| Formula | System | Theory | Remark | Cu 2p3/2 binding energy (referenced to the Fermi level, calibrated to one measured line) [eV] | Copper 2p3/2 core-electron binding energy shift (ΔCEBE) from the same level in the substrate [eV] | Initial-state Cu 2p3/2 chemical shift referenced to the substrate signal [eV] | Final-state contribution to the Cu 2p3/2 core-level shift relative to the substrate peak [eV] |
|---|---|---|---|---|---|---|---|
| clean Cu(100) | surface Cu atom (bonded to 8 Cu, and to Zr of the adsorbate; 0.3 Å below the adsorbate-free surface's top heavy atom) beside intact adsorbed ZrCl4, at a coverage of 0.99/nm² | r2SCAN ΔSCF on r2SCAN+rVV10 geometries | its lab check passed, but had no case like this | 933.27 | 0.46 | 0.71 | -0.25 |